Computed values

Calculations on Ga3AlAs3Sb in R3m (+3.6% shear strain between [0001] and [1-100]) with r²SCANh yield a calculated E<sub>gap</sub> of 0.8 eV.